crystal & symmetry & case & functional & remark & result \\
\hline
orthorhombic Ag2AsSe3(010) slab & Imm2 & 12.0 Å thick film & r2SCAN+D4 & - & γ_surf 0.34 J/m^2 \\
tetragonal niobium tungsten silicide (NbW2Si6) & I4/mmm & (110) slab, 4.5 Å thick film & r2SCAN meta-GGA & - & γ_surf 2.24 J/m^2 \\
cubic Pt-Au compound PtAu7 & Fm-3m & Au_Pt^{×} defect, calculated in a cell of 32 atoms & r2SCAN+SOC & - & electronic density of states near the Fermi level (within about 0.4 eV) 0.286 states/eV per atom \\
rhombohedral magnesium aluminum oxide (MgAl10O16) & R3m & - & GW (G0W0@HSE06) & - & computed max. energy gap near E_F 8.008 eV; computed HOMO-LUMO energy gap ΔE_HL 8.008 eV \\
rhombohedral tantalum molybdenum sulfide (TaMoS4) & R3m & - & optB86b-vdW & - & electronic density of states near the Fermi level (within about 0.4 eV) 0.346 states/eV per atom \\
orthorhombic potassium silver vanadium sulfide (K2AgVS4) & Fddd & (010) slab, 12.8 Å thick film & HSE06 hybrid DFT & - & γ_surf 0.20 J/m^2 \\
tetragonal Ag2MgSiS4 & I-42m & V_Mg^{×} defect, pure-element reservoirs, 32-atom supercell & PET-OMat-S+D3(BJ) (machine-learned potential) & - & formation enthalpy 3.89 eV \\
Ti2In & I4/mmm & - & DFT (PBEsol) & - & computed band gap E_g 0.00 eV \\
tetragonal Y-Zn compound Y5Zn(101) slab & P4/mmm & 10.2 Å thick film & r2SCAN meta-GGA & - & work function Φ 3.03 eV \\
triclinic Sn5Ge3Si4 & P1 & V_Si^{×} defect (next to 2 Ge, 1 Si and 1 Sn), pure-element reservoirs, 24-atom supercell & DFT (PBEsol) & doubtful & formation enthalpy 0.97 eV \\
SnGe & P63mc & (10-10) surface, 15.0 Å film, hydrogen-capped & HSE12s & - & computed band gap E_g 0.83 eV \\
rhombohedral lanthanum iridium arsenide (LaIrAs2) & R-3m & (11-20) slab, 10.2 Å thick film & optB88-vdW & - & work function Φ 3.95 eV \\